Computed values

the O-doped (10-13)[1-210] symmetric tilt GB in hcp Ru (solute concentration at the boundary of 1 atom/0.67 nm²) was studied in r²SCAN (remark: only its sign was checked against measurements; the host has moments that may be an artifact), where its ΔW_sep per solute atom (Rice-Wang), solute at the most stable site of either fracture surface, negative for embrittlement equals -3.25 eV and its change in work of separation per area, solute in the most favourable surface site on either side of the fracture equals -0.78 J m⁻². Within r²SCAN, an In atom (bonded to 6 O; 3.84 Å from the defect) at an O vacancy holding one H (charge +1; as H on metal; the missing O was bonded to 2 In, 1 Ga and 1 Zn; nearest metals Ga at 2.0 Å, Zn at 2.2 Å, In at 2.4 Å, In at 2.6 Å and In at 2.8 Å) in amorphous In-Ga-Zn oxide (In:Ga:Zn = 4:1:1) (remark: not checked against measurements; a learned potential made the glass; without the cell's charged background, about 0.2 eV higher per unit of positive charge; with the core hole its sign may differ) is found to have an initial-state ΔBE(In 1s) vs. the In mean in the defect-free film of 0.33 eV and a ΔE_B(In 1s, initial state) with respect to the same site in the defect-free cell of 0.04 eV. Within r2SCAN+rVV10 on rev-vdW-DF2 geometries, an ordered monolayer of the thiol C18H38S (R-SH → RS* + H*, R = octadecyl, H* on a surface anion) on bare m-HfO2(-111) surface (4.58 × 10¹⁴ molecules/cm², 2 per cell) (remark: this kind of calculation missed its lab check; such changes were mostly too negative; protons moved, so the layer isn't quite the equation's product) is found to have a work function shift ΔΦ on coating (vacuum-level step, excluding band bending) of -0.62 eV. Within r2SCAN-D4//ωB97X-D3(BJ), the gas-phase DEA reaction RuH2Cl2 + e⁻ → RuH2Cl⁻ + Cl (remark: not checked against measurements) is found to have a thermodynamic threshold energy at 0 K of 1.78 eV. Within LAK on r2SCAN geometries, an O atom (bonded to 1 In and 2 Ga; 3.83 Å from the defect) at interstitial H (charge +1; as a hydroxyl; nearest metals Ga at 2.3 Å, Ga at 2.5 Å, Zn at 2.6 Å, In at 2.7 Å and Zn at 3.2 Å) in amorphous In-Ga-Zn-O (In:Ga:Zn = 2:2:1) (remark: such values missed their lab check; a learned potential made the glass) is found to have an electric quadrupole coupling constant C_Q of the O-17 nucleus of 3.68 MHz. Within LAK on r2SCAN geometries, a Ga atom (with a share of the trapped electrons; neighbours O at 1.85, 1.89 and 1.95 Å; nearest metal Ga at 2.54 Å; 2.38 Å from the defect) at interstitial H (charge -1; as a hydroxyl; nearest metals Ga at 2.4 Å, In at 2.7 Å, In at 2.8 Å, Ga at 3.1 Å and Zn at 3.4 Å) in amorphous In-Ga-Zn-O (In:Ga:Zn = 1:3:2) (remark: such values missed their lab check; a learned potential made the glass; metals trap two of the electrons, and in HSE06 such forms are almost never as stable as charge +1) is found to have a ⁷¹Ga NMR quadrupolar coupling parameter C_Q of -21.2 MHz and a quadrupole asymmetry parameter η of 0.51. Va_N in wurtzite gallium nitride (μ_tot(q = +3) = 0 μB, μ_tot(q = +2) = 1 μB) was studied in HSE (remark: one charge is never the lowest (negative U); such values missed their lab check), where its emission bandwidth at 0 K for electron capture by a center of charge +3 equals 0.41 eV. Ni(cyclo[C(CHCH3)CHCHCHCH])(EtCp) adsorbed on Ni/Si-terminated NiSi(111) was studied in r2SCAN+rVV10//rev-vdW-DF2 (remark: the same calculation in rev-vdW-DF2 missed its lab check; some starts fell apart, so it may be short-lived), where its formation energy, ΔE_form, using solid Ni, CH4 gas and H2 gas as references equals 13.41 eV. the transition state of the gas-phase ligand exchange SiCl4 + AlH(CH3)2 → SiHCl3 + Al(CH3)2Cl (singlet path, step 1 of 2) was studied in ωB97X-D3(BJ), where its imag. freq. (abs. value) equals 184 cm⁻¹ and its Hirshfeld fragment charge (first reactant) equals 0.12 e. Al occupying a single Si vacancy 2.6 Å below the MnP-type RhSi(011) surface with Si termination (axis convention b < a < c) was studied in r2SCAN+rVV10 on rescaled rev-vdW-DF2 geometries (remark: the same calculation in rev-vdW-DF2 missed its lab check on pure metals), where its energy to replace one silicon atom with aluminum using the elemental solids as reservoirs equals 0.16 eV and its E_segr from a like site at 4.2 Å depth to this site (negative if exothermic) equals -0.12 eV. An O atom (bonded to 1 In, 1 Ga and 1 Zn at 1.83 to 2.14 Å) in reduced-density amorphous InGaZnO4 (ρ = 5.53 g cm⁻³) (quenched, defect-free, sample ID 8) was studied in r²SCAN (remark: such values missed their lab check; a learned potential made the glass), where its electric quadrupole coupling constant C_Q of the O-17 nucleus equals 5.33 MHz and its quadrupole asymmetry parameter η equals 0.30. the gas-phase dissociation SiEt(NMe2)3 → SiEt(NMe2)2 + NMe2 was studied in r2SCAN-D4//ωB97X-D3(BJ) (remark: not checked against measurements), where its dissociation energy at 0 K equals 3.76 eV. Within r2SCAN+rVV10, the reaction HfCp2Me2 → Hf(C5H5)2Me* + Me* (HfCp2Me2 = bis(cyclopentadienyl)dimethylhafnium) on clean platinum (111) surface (simulation cell cross-section 1.07 nm²) (remark: this method missed its lab check on barriers; a lower path may exist; a lower, reacted state exists; its electronic state is in doubt) is found to have a barrier height measured from the adsorbed state of 0.23 eV. the Be + La system (two neutral atoms in free space) (lowest state found, E_int/V_nn, with V_nn the nuclear repulsion energy) was studied in scalar-relativistic r2SCAN (remark: not checked against measurements; r2SCAN's free La atom has a configuration that isn't the lowest in CCSD(T)), where its ratio of the interatomic potential to the unscreened nuclear Coulomb repulsion at 0.7 Å equals 0.0385, its ratio of the interatomic potential to the unscreened nuclear Coulomb repulsion at 0.8 Å equals 0.0283, its ratio of the interatomic potential to the unscreened nuclear Coulomb repulsion at 0.9 Å equals 0.0212, its ratio of the interatomic potential to the unscreened nuclear Coulomb repulsion at 1 Å equals 0.0159, its ratio of the interatomic potential to the unscreened nuclear Coulomb repulsion at 1.1 Å equals 0.0117 and its ratio of the interatomic potential to the unscreened nuclear Coulomb repulsion at 1.2 Å equals 0.00848. The reaction SiH4(g) + Cl* → H* + SiH3Cl(g) (exchange with a surface group; the two bonds swap partners) at a surface Si atom on Cl-covered Si0.75Ge0.25(001) 2×1 surface, epitaxially strained by −1.0% to match Si (periodic surface cell, 2.36 nm²) was studied in ωB97M-V//r2SCAN+rVV10 (remark: not checked against measurements; one random arrangement of the alloy), where its precursor-state adsorption energy before reaction (negative = bound) equals -0.15 eV, its overall reaction energy, from separated reactants to separated products equals -0.02 eV and its energy change from separated reactants to products still adsorbed on the surface equals -0.13 eV. Within transition-state theory with Eckart tunneling on PW6B95-D3(BJ)//ωB97X-D3(BJ), the gas-phase protolysis CoCp(CO)2 + HCl → CoCl(CO)2 + CpH (remark: the same calculation in ωB97M-V missed its lab check on rates; needs a change of spin, so may be far slower) is found to have a log10 of the HPL rate coefficient (cm³ molecule⁻¹ s⁻¹) on the triplet PES at 100 °C of -20.8, a log10 of the HPL rate coefficient (cm³ molecule⁻¹ s⁻¹) on the triplet PES at 200 °C of -19.0, a log10 of the HPL rate coefficient (cm³ molecule⁻¹ s⁻¹) on the triplet PES at 300 °C of -17.8 and a log10 of the HPL rate coefficient (cm³ molecule⁻¹ s⁻¹) on the triplet PES at 400 °C of -16.9. Within r²SCAN, aluminum (space group Fm-3m, No. 225) (biaxial tension, ε_xx = ε_yy, σ_zz = 0, z ⊥ (111)) is found to have an out-of-plane strain at 0.8% biaxial strain of -0.6 %, an out-of-plane strain at 2% biaxial strain of -1.5 %, an out-of-plane strain at 4% biaxial strain of -3.0 %, an out-of-plane strain at 6% biaxial strain of -4.4 %, an out-of-plane strain at 8% biaxial strain of -5.9 % and an out-of-plane strain at 10% biaxial strain of -7.3 %. Within rev-vdW-DF2, the reaction Al(CH3CH(CH2)CH3)(iPr-amd)* → Al(CH3CH(CH2)CH3)* + iPr-amd* on Al-terminated θ-CuAl2(001) (iPr-amd: N,N'-diisopropylacetamidinate) (remark: this method missed its lab check; the saddle has no imaginary mode on a rigid slab; DFT didn't follow the whole path) is found to have an activation energy from the adsorbed reactant of 1.09 eV. the electron-induced ion-pair dissociation of gaseous RuCl2(CO) into CO⁺ and RuCl2⁻ was studied in r2SCAN-D4//ωB97X-D3(BJ) (remark: not checked against measurements), where its thermodynamic threshold energy at 0 K equals 13.07 eV. H2PO4⁻-promoted Si–O bond hydrolysis of the SiO2 cluster model Si(OH)F2-OSiH3 in water (microsolvated by 3 extra waters, 1 mol/L etchant, associative route) was studied in LC-ωPBE-D3(BJ)/SMD//B3LYP-D4 (remark: this method missed its lab check; the change with temperature is unreliable), where its log10 of the Eyring rate constant per bond (s⁻¹) at 80 °C and 1 M etchant equals 5.9 and its log10 of the Eyring rate constant per bond (s⁻¹) at 160 °C and 1 M etchant equals 5.3. Within PBEsol + Landauer transport, Cl substituting for Sc at the Σ3 (112)[1-10] symmetric tilt grain boundary in L12 Al3Sc (1.22 solute atoms per nm²) (remark: the same calculation in r2SCAN missed its lab check on pure metals' clean boundaries; may not be converged) is found to have an excess specific resistance relative to the clean boundary of 0.14 fΩ m², an areal resistance of 1.88 fΩ m², an average electron reflection coefficient of 51.4 % and a Landauer–Büttiker conductance per unit area of 0.2741 ×10¹⁵ S/m². Within r²SCAN, the C_O–F_O pair in bixbyite indium(III) oxide (space group Ia-3, No. 206) (charge -1, atom: In with 1 C at 2.12 Å, 4 O at 2.12 to 2.32 Å and 1 F at 2.66 Å, 2.1 Å from the defect) is found to have a QTAIM atomic charge of In in the ground state of 1.68 e and a change in In Bader charge relative to the perfect crystal of -0.25 e. Within LAK on r2SCAN geometries, an In atom (bonded to 5 O; 2.62 Å from the defect) at interstitial H (charge +1; as a hydroxyl; nearest metals Zn at 2.4 Å, In at 2.5 Å, Zn at 2.6 Å, In at 2.6 Å and In at 2.7 Å) in amorphous In-Zn oxide (In:Zn = 1:1) (remark: such values missed their lab check, which had only other elements; a learned potential made the glass) is found to have a nuclear quadrupole interaction constant C_Q(¹¹⁵In) of 263 MHz. the gas-phase reaction [BH2(NH2)]2 → 2 BH2(NH2) was studied in PBE0-D3(BJ) (remark: not checked against measurements), where its 298 K dissociation enthalpy equals 81.9 kJ mol⁻¹ and its reaction entropy at 298 K and 1 bar equals 182 J/(mol K).